Calculated properties

Compound	Space group	Case	Method	Remark	Result
Na3HfF8	Cmcm	-1.5% biaxial strain in the (010) plane	DFT (PBE)	-	unit cell dimension a 7.412 Å; b lattice parameter 14.49 Å; c 7.005 Å; D_calc 3.526 g/cc; average nearest-neighbor distance ⟨dNN⟩ 2.079 Å; shortest Hf–neighbor distance in the first coordination shell 1.990 Å
Pt2O	P-3m1	-	DFT (PBE)	doubtful	mean density of states in a window of roughly ±0.2 eV centred on EF 0.295 states/eV per atom; isotropically averaged Drude plasma energy 1.786 eV; unscreened plasma energy in the basal plane 1.955 eV
MoTiSe2Te2	-	sheet	DFT (PBEsol)	-	mean density of states in a window of roughly ±0.2 eV centred on EF 0.562 states/eV per atom
cubic rubidium hexaiodotellurate(IV)	-	constrained to the Cs2TeI6 lattice	vdW-DF	-	calculated Eg (direct) 1.635 eV